First-principles data

formula & symmetry & method & result \\
\hline
Bi2Te2ClI & P3m1 & GLLB-SC & average electron effective mass 0.26 m_e \\
Pb2HfNbO6 & I4mm & MACE-MPA-0 (machine-learned potential) & G$_{VRH}$ 33.99 GPa; Hill-averaged Young's modulus 92.53 GPa; elastic stiffness c11 179.6 GPa; elastic stiffness c12 106.1 GPa; elastic stiffness c13 77.89 GPa; elastic stiffness c33 137.4 GPa \\